First-principles data

Q: What does r2SCAN ΔSCF give for silver incorporated on the titanium sublattice in antiferrodistortive strontium titanate (charge -3, atom: Ti with 6 O at 1.78 to 2.05 Å, 3.9 Å from the defect) (remark: such values missed their lab check, which had only other elements; less sure, as charge may have moved towards the hole)?
A: The core-level Ti 2p binding-energy shift (relative to the perfect crystal) is -0.75 eV and the final-state (screening) part of the Ti 2p shift (relative to the perfect crystal) is -0.14 eV.

Task: estimate the HSE06-D3(BJ)//r2SCAN+rVV10 with a ωB97M-V cluster correction result for the etch step (*Si)(*SiH)2SiBr + HBr(g) → (*SiH)2SiBr2 + *SiH (HBr breaking the Si-Si back bond) on Si(110), with one H on each top Si atom (1.25 nm² cell) (remark: r2SCAN+rVV10 missed its lab check on barriers).
Answer: activation barrier (from the adsorbed state) 2.48 eV, transition-state energy (relative to the separated reactants) 2.27 eV and reverse barrier 2.76 eV

Task: estimate the r2SCAN meta-GGA result for a Zn atom (bonded to 4 O; 3.67 Å from the defect) at an O vacancy holding one H (charge -1; as H on metal; the missing O was bonded to 3 In; nearest metals In at 1.9 Å, In at 2.2 Å, In at 2.2 Å, Zn at 3.5 Å and Zn at 3.5 Å) in amorphous In-Ga-Zn oxide (In:Ga:Zn = 3:1:2) (remark: such values missed their lab check; a learned potential made the glass; it may ionize in a larger cell; metals trap two of the electrons, and in HSE06 such forms are almost never as stable as charge +1; includes a lasting rearrangement of the glass).
Answer: quadrupole coupling C_Q of ⁶⁷Zn -17.4 MHz and field-gradient asymmetry η 0.54

Q: What does r2SCAN ΔSCF on r2SCAN+rVV10 geometries give for a surface Ir atom (bonded to H, O and 9 Ir; 1.2 Å below the adsorbate-free surface's top heavy atom; one of 2 alike) beside reacted SiH2(NMe2)2 (split into C4H12N2Si (on Ir and O), H (on O) and H (on Ir)) on Ir(111) with one fcc-bound O atom per four top-layer Ir atoms (2×2 periodicity) (adsorbate coverage of 0.98 per nm²) (remark: its lab check passed, but had no case like this; other products may be lower)?
A: The core-level Ir 4f7/2 binding energy (from the Fermi level, calibrated to one measured line) is 60.66 eV, the core-level Ir 4f7/2 binding-energy shift (relative to the substrate's own line) is -0.15 eV, the initial-state part of the Ir 4f7/2 shift (relative to the substrate's own line) is -0.17 eV and the final-state (screening) part of the Ir 4f7/2 shift (relative to the substrate's own line) is 0.02 eV.

Q: What does DD-r2SCAN give for sulfur incorporated on the oxygen sublattice adjacent to a gallium vacancy in β-gallium oxide (Ga site with 4 O neighbours at a mean 1.84 Å and O site with 3 Ga neighbours at a mean 1.87 Å, magnetic moment 1 μ_B at q = +2 and 0 μ_B at q = +1, metastable configuration at q = +1) (remark: it has rearranged away from the named sites; one charge is never the lowest (negative U); the same atoms are lower as another defect; the host also self-traps holes; such barriers missed their lab check, and real ones can be far lower)?
A: The classical capture barrier from the configuration-coordinate curves (hole capture at charge +1) is 1.11 eV and the Marcus capture barrier (hole capture at charge +1) is 0.75 eV.

Task: estimate the rev-vdW-DF2 result for an ordered monolayer of the carboxylic acid C8H8O2 (R-COOH → RCOO* + ½ H2, R = benzyl) on bare Au(111) substrate (packing density 4.58 molecules/nm², 2 per supercell) (remark: this kind of calculation missed its lab check; without the herringbone reconstruction).
Answer: monolayer thickness (from the uncoated surface's top atom to the molecules', not counting H) 7.5 Å

Task: estimate the rev-vdW-DF2 result for an ordered monolayer of the phosphonic acid C12H11O3P (R-PO(OH)2 → RPO3H* + ½ H2, R = biphenyl-4-yl) on bare Rh(111) substrate (packing density 3.22 molecules/nm², 1 per supercell) (remark: not checked against measurements).
Answer: reaction energy per molecule (from the uncoated surface and the gas, negative if favourable) -2.05 eV, reaction energy per area (from the uncoated surface and the gas, negative if favourable) -6.6 eV/nm² and work function of the uncoated surface 5.46 eV

Q: What does rev-vdW-DF2 give for the CO adlayer on the Al-terminated Ni₂Al₃(101̄1) surface (1.21 nm² surface supercell)?
A: The work function (9.9 per nm²) is 5.12 eV, the mean Bader charge per adsorbate (9.9 per nm²) is -0.70 e, the work function (12.4 per nm²) is 5.45 eV and the mean Bader charge per adsorbate (12.4 per nm²) is -0.52 e.

Q: What does HSE06 ΔSCF on r2SCAN geometries give for boron incorporated on the carbon sublattice adjacent to boron incorporated on the silicon sublattice in 4H-silicon carbide (space group P6₃mc) (4H polytype, charge 0, on the C site with 4 Si at 1.89 Å and the Si site with 4 C at 1.89 to 1.90 Å, atom: C with 1 B at 1.64 Å and 3 Si at 1.92 to 1.93 Å, 1.6 Å from the defect) (remark: such values missed their lab check)?
A: The core-level C 1s binding-energy shift (relative to the same site in the perfect crystal) is 0.30 eV and the core-level C 1s binding-energy shift (relative to the mean over C's sites in the perfect crystal) is 0.32 eV.

Task: estimate the RPBE result for the Σ = 5 (310) symmetric tilt boundary about [001] in fcc copper decorated with substitutional chlorine (one Cl per 0.20 nm² of grain boundary, 0 K tensile test along the boundary normal without Poisson contraction, 40-site bicrystal, smallest width 3.6 Å, boundary separation 12 Å, strain referenced to the pristine bicrystal length, tensile positive).
Answer: normal stress (at 0% strain) -4.8 GPa, normal stress (at 3% strain) -0.6 GPa, normal stress (at 6% strain) 2.9 GPa, normal stress (at 9% strain) 5.5 GPa, normal stress (at 9.75% strain) 5.9 GPa and normal stress (at 10.5% strain) 5.2 GPa

Task: estimate the rev-vdW-DF2 result for the band of the bend of OH bonded to Ga (mixed with the bend of OH bonded to two Zn; the higher in wavenumber of 2 such; one mode per cell) at the reacting site after the step O-H* + AlMe3 → O-AlMe2* + CH4 on amorphous InGaZnO4 with 6.9 OH per nm² (1.2 nm² cell) (remark: such values missed their lab check in r2SCAN+rVV10; one small patch, and a learned potential made the glass; the product may have lower forms).
Answer: harmonic wavenumber 956 cm-1

Task: estimate the ωB97M-V//r2SCAN+rVV10 result for the etch step (*Cl)(*SH)2ZnCl → the surface without it + ZnCl2(g) (ZnCl2 leaving; once the site has reacted with 2 HCl) on bare ZnS(110) (zinc-blende phase) (surface unit cell of 1.22 nm²) (remark: not checked against measurements; no saddle was found).
Answer: activation barrier 1.13 eV